{"formula": "K2Ni4Te3Se", "sg": "Amm2", "xc": "PBEsol+DMFT", "calculated band gap [eV]": 0.0}
{"formula": "Mg4Sc3Ag", "sg": "No. 123", "case": "(110)-oriented surface, 4.9 Å slab", "xc": "DFT-PBEsol", "calculated band gap [eV]": 0.0}
{"formula": "Pt2CoPdNi12", "sg": "No. 42", "xc": "revTPSS", "calculated band gap [eV]": 0.0}
{"formula": "Hf2Sn3Se10", "sg": "No. 12", "case": "free-standing 2D crystal, number of layers: 1", "xc": "HSE06+D3(BJ)", "remark": "doubtful", "calculated band gap [eV]": 0.4}
{"formula": "MgY2Cu2", "sg": "No. 127", "case": "(100)-oriented surface, 3.8 Å slab", "xc": "DFT-r2SCAN", "calculated band gap [eV]": 0.0}
{"formula": "V2Fe2PtNi3", "sg": "No. 107", "xc": "DFT-PBEsol", "calculated band gap [eV]": 0.0}
{"formula": "Ti3VAl2N2", "sg": "No. 156", "case": "(11-20)-oriented surface, 5.9 Å slab", "xc": "DFT-HSE06", "calculated band gap [eV]": 0.0}
{"formula": "Mg3Zn3SeO5", "sg": "No. 155", "xc": "DFT-HSE06", "calculated band gap [eV]": 2.2}
{"formula": "TiSnPtS6", "sg": "R3", "case": "sheet, 3 layers", "xc": "HSE06+D3", "remark": "doubtful: the cells may differ in a second way, such as a distortion that only some of them made, so their differences needn't come from the stated change", "calculated band gap [eV]": 1.7}
{"formula": "RbK2PtO4", "sg": "No. 119", "case": "(100)-oriented surface, 15.8 Å slab", "xc": "DFT-r2SCAN", "calculated band gap [eV]": 0.0}
{"formula": "Ti3W", "sg": "No. 63", "case": "(001)-oriented surface, 4.4 Å slab", "xc": "TM", "calculated band gap [eV]": 0.0}
{"formula": "Ti3Au4Al", "sg": "I4/mmm", "case": "(100) surface, 8.8 Å film", "xc": "DFT-r2SCAN", "calculated band gap [eV]": 0.0}
{"formula": "IrNiCuAl", "sg": "F-43m", "case": "(110) surface, 4.1 Å film", "xc": "HISS", "calculated band gap [eV]": 0.0}
{"formula": "Mg5Rh4Pd", "sg": "No. 123", "case": "(110)-oriented surface, 8.8 Å slab", "xc": "DFT-r2SCAN", "calculated band gap [eV]": 0.0}
{"formula": "EuHgPb", "sg": "No. 186", "case": "(10-10)-oriented surface, 8.6 Å slab", "xc": "DFT-HSE06", "calculated band gap [eV]": 0.0}
{"formula": "TiIrAl2", "sg": "No. 119", "case": "(100)-oriented surface, 5.8 Å slab", "xc": "DFT-HSE06", "calculated band gap [eV]": 0.0}
{"formula": "La3Ir2PtSn3", "sg": "P-62m", "xc": "HSE12s", "calculated band gap [eV]": 0.0}
{"formula": "WPd3Cu2", "sg": "No. 123", "case": "(110)-oriented surface, 3.9 Å slab", "xc": "DFT-HSE06", "calculated band gap [eV]": 0.0}
{"formula": "PtGeTe", "sg": "No. 198", "case": "(001)-oriented surface, 12.5 Å slab", "xc": "DFT-r2SCAN", "calculated band gap [eV]": 0.0}
{"formula": "MgZnGa", "sg": "No. 12", "xc": "r2SCAN+SOC", "calculated band gap [eV]": 0.0}
{"formula": "Ba2NiF6", "sg": "No. 164", "case": "(0001)-oriented surface, 9.0 Å slab", "xc": "LDA+U", "calculated band gap [eV]": 4.6}
{"formula": "Sr2As", "sg": "I4/mmm", "case": "(100) surface, 7.1 Å film", "xc": "DFT-r2SCAN", "calculated band gap [eV]": 0.0}
{"formula": "CsCuCdSe2", "sg": "No. 67", "xc": "evGW0@r2SCAN", "calculated band gap [eV]": 3.1}
{"formula": "Sc3Zr2N4", "sg": "R-3m", "case": "(10-11) surface, 11.0 Å film", "xc": "vdW-DF3-opt2", "calculated band gap [eV]": 0.0}